DFT results

formula & case & theory & remark & nuclear quadrupole coupling constant C_Q of ¹⁷O [MHz] & asymmetry parameter η of the electric field gradient tensor \\
\hline
amorphous InGaZnO4 & O atom (bonded to 3 In; 2.67 Å from the defect) at an O vacancy (charge 0; the missing O was bonded to 2 In and 2 Zn; nearest metals In at 1.7 Å, Zn at 1.8 Å, In at 2.4 Å, Ga at 3.0 Å and Zn at 3.5 Å) & r2SCAN & such values missed their lab check; a learned potential made the glass; includes a lasting rearrangement of the glass & 3.80 & 0.68 \\